formula & case & theory & remark & core-level N 1s binding energy (from the vacuum level of the adsorbate-free surface, calibrated to one measured line) [eV] & core-level N 1s binding-energy shift (relative to the substrate's own line) [eV] \\
\hline
bare (0001) β-Si$_3$N$_4$ & surface N atom (bonded to H and 2 Si; 0.3 Å below the adsorbate-free surface's top heavy atom) beside reacted H2 (split into H (on N) and H (on Si)), surface coverage 0.67 nm⁻² & PBEsol ΔSCF on r2SCAN+rVV10 geometries & its lab check passed, but had no case like this; the surface is metastable, as it has a lower form; other products may be lower & 404.32 & 1.51 \\